First-principles data

Crystal  Symmetry  System  Method  Paramagnet's gap by DMFT [eV]  Mass enhancement by DMFT  Electronic heat capacity coefficient γ by DMFT, per formula unit [mJ/(mol K²)]  Paramagnet's largest lasting local moment along one axis by DMFT [μB]  Largest instantaneous local moment along one axis by DMFT [μB]
orthorhombic Ga2Ru3MnMoTi  Cmme  double counting: fixed, bands: pbesol, kelvin: 600  PBEsol+DMFT at 600 K with a fixed double counting, paramagnetic  0.0  2.26  36.3  1.44  2.40